First-principles data

r2SCAN gives a sheet of BN (P-6m2) (1 layer) an electron affinity of 0.8 eV. As measured, BN (cubic, F-43m) has an electron affinity of -0.3 eV.
PBEsol gives AgGaSeTe (P3m1, trigonal) a lattice constant a of 3.839 Å, a lattice constant c of 6.868 Å, a density of 7.277 g/cm³, a mean distance to the nearest neighbour of 2.753 Å and a shortest distance between two atoms of 2.670 Å.